Calculations on the reaction Al-N + HCl → Al-Cl + H-N of one molecule with one Al-N bond in amorphous phase of Al3O3N (at one 1.84 Å bond picked as typical, with the attacked Al bonded to 1 O and 3 N, and the leaving N to 4 Al at angles of 102°, 107° and 118° to the bond) with PBE0-D3(BJ) on r2SCAN+rVV10 geometries (remark: a learned potential made the glass; the molecule falls apart with no barrier; the attacked bond doesn't fully break) yield a calculated Γ-point band gap of the product supercell of 5.81 eV.